Simulation summary

## COOH adsorbed on Ru(10-15) precovered with 2.4 Me-amd per nm², 1.69 nm² cell, Me-amd: N,N'-dimethylacetamidinate
r2SCAN+rVV10//rev-vdW-DF2 results
remark: the same calculation in rev-vdW-DF2 missed its lab check on clean surfaces; the clean surface's cell may differ in width
weakening of adsorption relative to the clean surface (positive if weaker): -0.06 eV